Calculated properties

SrCaY4O8 (F-43m), -0.8% biaxial strain in the (001) plane; r2SCAN meta-GGA; computed lowest direct band-gap energy E_dir: 4.796 eV
orthorhombic TiSe3 (Cmcm, no. 63), lattice parameters set to TiS3 values; r²SCAN+rVV10; DOS near E_F (about ±0.2 eV): 0.219 states/eV per atom
monoclinic AgAuCdO2 (C2/c, no. 15); WC (remark: doubtful: it includes the strain energy of another functional's geometry); ΔE_f: -0.36 eV per atom
trigonal Rh2Al2Sn (P-3m1, no. 164), lattice parameters set to Rh2In2Sn values; LDA (VWN); DOS near E_F (about ±0.2 eV): 0.498 states/eV per atom